Simulation summary

Sc3PtCu2 [P4/mmm] / HSE06 / calculated energy gap 0.00 eV